Computed values

At the r2SCAN level, SrGaAlSe4 (P4/nbm, no. 125) shows a total (electronic + ionic) dielectric constant of 9.5.
At the HSE06 level, Nb$_5$Mo$_3$ (Cmmm, #65) shows a ΔH$_f$ of -0.07 eV per atom.
According to r2SCAN, LaYTl$_2$Te$_3$S (Pm, #6) has an average volume per atom of 34.9 Å³ per atom.
According to HSE06, TiSnTe$_4$ (P3m1, #156) has a calculated bandgap energy of 0.00 eV.